DFT results

Formula; Space group; System; observed; Method; Remark; Surface formation energy [J m-2]
cuprite-type silver oxide (111); -; 10.9 Å film; -; PET-OMat-S (machine-learned potential); -; 0.47
niobium phosphide (110); #109; 3.5 Å film; -; PBEsol; -; 2.41
hcp gadolinium (0001); -; 5.8 Å film; -; MACE-MPA-0 (machine-learned potential); -; 0.81
Y2Ni2SiTe (11-20); #160; 6.4 Å film; -; PET-OMat-S+D3(BJ) (machine-learned potential); -; 1.52
ordered Sc0.75Al0.25N (11-20); #166; 6.3 Å film; -; PBE; -; 2.34
MoP; P-6m2; (11-20) surface, 11.3 Å film; -; PBE; -; 2.35
CaTa2O6; P42/mnm; (100) surface, 7.4 Å film; -; PET-OMAD-S+D3(BJ) (machine-learned potential); -; 1.29
Sc4InN5; Immm; (010) surface, 9.1 Å film; -; rev-vdW-DF2; doubtful: it includes the strain energy of another functional's geometry; 1.36
W2Co2BP (010); #31; 5.8 Å film; -; PBE; doubtful: it includes the strain energy of another functional's geometry; 2.67
W3Mo2; Fmmm; (010) surface, 9.0 Å film; -; PBE; -; 3.11
YAgF4 (11-20); #166; 4.0 Å film; -; LDA; doubtful: it includes the strain energy of another functional's geometry; 0.53
ordered ZnS0.6Se0.4 (11-20); #160; 5.7 Å film; -; optB86b-vdW+U; doubtful: it includes the strain energy of another functional's geometry; 0.63
AlB2-type molybdenum diboride (11-20); -; 10.6 Å film; -; PET-MAD-S 1.6 (machine-learned potential); -; 1.98
W2MoGeSi5; Cm; (010) surface, 6.8 Å film; -; r²SCAN; -; 2.28
In3AlGaN2As3 (010); #8; 5.8 Å film; -; r²SCAN; doubtful: it includes the strain energy of another functional's geometry; 0.66
Ni4GeSi; Pmn21; (100) surface, 5.6 Å film; -; PBEsol; -; 2.05
PdAu; P4/nmm; (100) surface, 5.7 Å film; -; revPBE; doubtful: it includes the strain energy of another functional's geometry; 0.96
MnCoPdNi (110); #25; 6.5 Å film; -; SevenNet-0 (machine-learned potential); -; 1.19
NbW2MoSi8 (010); #65; 11.9 Å film; -; PBEsol; -; 2.56
AuAlTe2 (11-20); #160; 6.7 Å film; -; PBEsol; -; 0.19
CsCl-type potassium chloride (110); -; 16.3 Å film; KCl (Fm-3m): mean surface energy = 0.11 J/m² (298 K); PBE+D4; doubtful: it includes the strain energy of another functional's geometry; 0.25
ordered CdSe0.5Te0.5 (11-20); #156; 9.1 Å film; -; WC; doubtful: it includes the strain energy of another functional's geometry; 0.23
MnNiAgGa (110); #99; 8.1 Å film; -; PBE; -; 1.16
layered hexagonal aluminum nitride (11-20); #194; 13.2 Å film; -; PBE; doubtful: it includes the strain energy of another functional's geometry; 2.01
LaY (10-10); #194; 12.7 Å film; -; PET-OMAD-S (machine-learned potential); -; 0.59
zinc-blende boron phosphide (110); #216; 12.8 Å film; -; PBEsol+D3; doubtful: it includes the strain energy of another functional's geometry; 2.47
zinc-blende copper(I) bromide (110); -; 7.9 Å film; -; PW91; doubtful: the cells may differ in a second way, such as a distortion that only some of them made, so their differences needn't come from the stated change; 0.07
PtCu (11-20); #187; 8.2 Å film; -; PET-MAD-S 1.6 (machine-learned potential); -; 2.06
antifluorite potassium sulfide (111); -; 8.6 Å film; -; r²SCAN; -; 0.20
rock-salt HfN; Fm-3m; (110) surface, 4.8 Å film; -; PBE; -; 2.74
ZrNbCN; P3m1; (11-20) surface, 7.8 Å film; -; PET-OMAD-S (machine-learned potential); -; 3.05
In4AlP2As3 (100); #119; 4.2 Å film; -; PBEsol; -; 0.54